Computed values

formula, symmetry, functional, quadrupole coupling size (Zn) [MHz], highest NQR line (Zn) [MHz]
CuZn2F8, "P-1, triclinic", r2SCAN+rVV10, 11.0, 3.08